crystal & symmetry & system & theory & theoretical E_gap [eV] \\
\hline
trigonal AlBN2 & P3m1 & (11-20) surface, film thickness 4.3 Å & HSE06@PBE & 3.2 \\